PET-MAD-S 1.6 (machine-learned potential) run on ZrTaSi2 (Pmn21) finished: bulk elastic modulus = 166 GPa
LDA run on Nb₆IrAu (Pm-3, cubic), SL with (m, n) = (1, 1) finished: ΔHf = -0.27 eV/atom